Calculated properties

amorphous AlF3, reaction Al* + 3 F* + 2 SiI4(g) → Al vacancy + AlFI2(g) + 2 SiFI3(g) at a top Al atom (originally bonded to 5 F), 1.39 nm² cell; ωB97M-V//r2SCAN+rVV10 (remark: r2SCAN+rVV10 missed its lab check on which materials etch; one site of one small amorphous model); overall energy of reaction per atom etched 3.70 eV
protonolysis reaction TiCl4(g) + N2H4(g) → Ti(NH2NH)Cl3(g) + HCl(g); PW6B95-D3(BJ)//ωB97X-D3(BJ) (remark: the same calculation in ωB97M-V missed its lab check on transition metals' reaction enthalpies); ΔH_r(T = 298 K) 0.9 kJ mol⁻¹